* monolayer MoS2 with 8.6 Cl per nm² added, recoil ejection of MoCl5 from the surface, individual trajectory after a 1.24 eV surface-normal kick toward the vacuum on MoCl5 as a whole, linked to the slab by 1 Mo–S bond, its Mo located 1.66 Å below the uppermost atom, 1.40 nm² cell at 0 K: r2SCAN molecular dynamics PE gain (t = 810.12 fs) 0.82 eV, PE gain (t = 958.75 fs) 0.86 eV
* bare tetragonal SrTiO3(001), SrO-ended, recoil ejection of Sr from the surface, outward normal impulse on the strontium atom, bound to the surface via 8 oxygen neighbors and recessed 0.19 Å from the highest atom, recoil energy 11.77 eV, one trajectory in a 1.21 nm² cell at 0 K: r2SCAN molecular dynamics PE gain (t = 10.14 fs) 0.65 eV, PE gain (t = 21.35 fs) 1.86 eV, PE gain (t = 33.5 fs) 3.34 eV, PE gain (t = 44.71 fs) 5.03 eV, PE gain (t = 60.47 fs) 7.39 eV, PE gain (t = 78.47 fs) 8.62 eV
* Si(100)-2×1 fully covered by F-Si-Si-F dimers, one impact of a neutral 15 eV Ar atom, 0° incidence, aimed 0.1 Å from the midpoint of the widest opening between the uppermost atoms, line of flight 1.89 Å from a Si atom lying 1.2 Å beneath the top and 0.15 Å from another Si atom lying 2.5 Å beneath the top, T_slab = 0 K, depths below the topmost host atom (negative above): r2SCAN molecular dynamics (remark: one trajectory, not a mean) PE gain (t = 1.3 fs) -0.03 eV, PE gain (t = 8.9 fs) 0.00 eV, PE gain (t = 16.6 fs) 0.09 eV, PE gain (t = 24.2 fs) 0.21 eV, PE gain (t = 31.9 fs) 0.70 eV, PE gain (t = 39.9 fs) 2.75 eV
* (100)-oriented copper with 1.0 × 10¹⁴ chlorine atoms/cm² added to its bare surface, recoil ejection of CuCl from the surface, CuCl kicked as a unit along the outward surface normal, shared ligands included, bound by 8 Cu-Cu and 3 Cl-Cu bonds, Cu 1.67 Å below the topmost atom, 1.01 nm² supercell, T = 0 K, one 5.193 eV recoil trajectory: r2SCAN molecular dynamics PE gain (t = 186.65 fs) 4.19 eV
* initially bare W(110), then modified (added F: 4.7 per nm²), recoil ejection of WF from the surface, kick along the outward normal to the group WF as a whole with ligands that it shared with its neighbours, which has 10 W-W, 1 W-F and 1 F-W bonds to the surface and whose W lies 1.52 Å below the highest atom, 0.85 nm² cell at 0 K, one trajectory after a recoil of 11.75 eV: r2SCAN molecular dynamics PE gain (t = 16.11 fs) 1.21 eV, PE gain (t = 33.52 fs) 3.07 eV, PE gain (t = 51.32 fs) 4.53 eV, PE gain (t = 74.58 fs) 6.17 eV, PE gain (t = 98.11 fs) 7.15 eV, PE gain (t = 132.54 fs) 8.55 eV
* trimethylsilylated amorphous SiO2 (2.1 OSiMe3 and 2.1 OH per nm²), recoil ejection of OH from the surface, individual trajectory after a 8.33 eV surface-normal kick toward the vacuum on OH as a whole, linked to the slab by 1 O–Si bond, its O located 4.09 Å below the uppermost atom, 1.45 nm² cell at 0 K: r2SCAN molecular dynamics (remark: may be off, as the trajectory didn't conserve energy well; a learned potential made the glass) PE gain (t = 200.13 fs) 7.19 eV, PE gain (t = 288.63 fs) 7.15 eV, PE gain (t = 366.63 fs) 6.85 eV, PE gain (t = 428.13 fs) 6.94 eV, PE gain (t = 486.63 fs) 6.84 eV, PE gain (t = 557.13 fs) 6.87 eV
* (110)-oriented molybdenum with 7.2 × 10¹⁴ bromine atoms/cm² added to its bare surface, recoil ejection of Br from the surface, outermost surface Br, 3-fold coordinated to Mo, one run after a 3.983 eV kick straight out along the normal, lateral cell area 0.84 nm², 0 K: r2SCAN molecular dynamics (remark: the fragment may still share charge with the slab where its flight was stopped) PE gain (t = 17.1 fs) 0.56 eV, PE gain (t = 37.1 fs) 1.35 eV, PE gain (t = 60.4 fs) 1.95 eV, PE gain (t = 82.91 fs) 2.37 eV, PE gain (t = 114.22 fs) 2.78 eV, PE gain (t = 149.69 fs) 2.98 eV
* rearranged form of fluorinated β-Ga2O3(010), with terminal F and bridging F, recoil ejection of O from the surface, outward normal impulse on the oxygen atom, bound to the surface via 3 gallium neighbors and recessed 1.75 Å from the highest atom, recoil energy 9.664 eV, one trajectory in a 1.37 nm² cell at 0 K: r2SCAN molecular dynamics PE gain (t = 74.83 fs) 8.50 eV, PE gain (t = 95.83 fs) 8.50 eV
* (111)-oriented aluminum with 10.9 × 10¹⁴ bromine atoms/cm² added to its bare surface, recoil ejection of AlBr2 from the surface, 1.834 eV of recoil energy imparted along the outward normal to the entire AlBr2 moiety, attached via 2 Al–Br bonds with its Al lying 2.06 Å beneath the topmost atom, 0.83 nm² simulation cell, 0 K, single run: r2SCAN molecular dynamics (remark: may be off, as the trajectory didn't conserve energy well) PE gain (t = 1441.51 fs) 1.11 eV, PE gain (t = 1558.38 fs) 1.01 eV
* monolayer WSe2, one impact of a neutral 25 eV Xe atom, along the surface normal, projectile path 0.51 Å from Se at the top and 1.48 Å from W 1.7 Å down from the top, 0 K slab, depths from the highest atom of the host, negative above it: r2SCAN molecular dynamics (remark: one trajectory, not a mean) PE gain (t = 1.3 fs) -0.02 eV, PE gain (t = 11.6 fs) 0.03 eV, PE gain (t = 22.3 fs) 0.56 eV, PE gain (t = 33.4 fs) 3.37 eV, PE gain (t = 46.1 fs) 10.31 eV, PE gain (t = 49.3 fs) 11.11 eV
* Ru(0001), with a quarter layer of O in hcp hollows (2×2), recoil ejection of O from the surface, kick along the outward normal to the O atom, which has 3 O-Ru bonds to the surface and is outermost, 1.01 nm² cell at 0 K, one trajectory after a recoil of 6.322 eV: r2SCAN molecular dynamics PE gain (t = 6.41 fs) 1.45 eV, PE gain (t = 14.41 fs) 3.81 eV, PE gain (t = 26.23 fs) 5.03 eV, PE gain (t = 39.73 fs) 5.47 eV, PE gain (t = 60.73 fs) 5.74 eV
* pristine Ge(100) in the p(2×2) buckled-dimer reconstruction after an uptake of 1.6 F atoms nm⁻², recoil ejection of GeF from the surface, GeF group with 3 Ge–Ge bonds to the solid and its Ge at 1.68 Å below the outermost atom, launched as a whole with 5.713 eV along the outward normal, 1.28 nm² surface cell, T = 0 K, single trajectory: r2SCAN molecular dynamics PE gain (t = 176.94 fs) 4.55 eV, PE gain (t = 225.97 fs) 4.84 eV
* fluorinated monoclinic HfO2(001), with 7.6 bridging F per nm², then modified (added HF: 0.9 per nm²), recoil ejection of HfF3 from the surface, collective outward surface-normal recoil of 11.89 eV on HfF3 with its co-shared ligands, 4 Hf-O and 2 F-Hf substrate bonds, Hf 1.74 Å below the highest atom, 1.06 nm² cell, 0 K, one trajectory: r2SCAN molecular dynamics (remark: may be off, as the trajectory didn't conserve energy well) PE gain (t = 218.21 fs) 9.03 eV, PE gain (t = 300.71 fs) 9.36 eV, PE gain (t = 419.23 fs) 8.00 eV
* initially bare cubic TaN(100), then modified (N replaced by 3 F: 2.6 per nm²), recoil ejection of F from the surface, outward normal impulse on an outermost fluorine atom bound to 1 surface tantalum atom, recoil energy 6.487 eV, one trajectory in a 0.77 nm² simulation cell at 0 K: r2SCAN molecular dynamics (remark: the fragment may still share charge with the slab where its flight was stopped) PE gain (t = 6.93 fs) 1.51 eV, PE gain (t = 15.22 fs) 3.22 eV, PE gain (t = 23.66 fs) 4.18 eV, PE gain (t = 35.86 fs) 4.80 eV, PE gain (t = 49.9 fs) 5.08 eV
* β-Si3N4(0001) (6.0 NH2/nm², 6.0 NH/nm²) after adding 5.3 HCl/nm², one impact of a neutral 50 eV Ar atom, normal incidence, aimed 0.1 Å from the highest Si atom, on a line passing 1.22 Å from H 4.1 Å above the top and 0.33 Å from H 3.1 Å above the top, slab at 0 K, depth measured below the host's highest atom, negative above it: r2SCAN molecular dynamics (remark: the total energy wasn't well conserved; one trajectory, not a mean) PE gain (t = 0.8 fs) -0.01 eV, PE gain (t = 5 fs) 0.03 eV, PE gain (t = 9.2 fs) 0.64 eV, PE gain (t = 13.4 fs) 3.98 eV, PE gain (t = 17.7 fs) 10.21 eV, PE gain (t = 18.6 fs) 10.68 eV
* initially bare amorphous InGaZnO4 surface with O replaced by 2 Cl (0.9 per nm²), recoil ejection of ZnCl from the surface, Zn at z_top − 1.37 Å (z_top = highest atom), ZnCl kicked as one unit along the outward normal with its shared ligands, bonded to the surface via 2 Zn-O, 1 Zn-Cl and 1 Cl-Zn, A = 1.16 nm², T = 0 K, 12.04 eV recoil, single trajectory: r2SCAN molecular dynamics (remark: a learned potential made the glass) PE gain (t = 92.63 fs) 5.56 eV, PE gain (t = 113.88 fs) 6.61 eV, PE gain (t = 138.23 fs) 7.24 eV, PE gain (t = 167.68 fs) 7.63 eV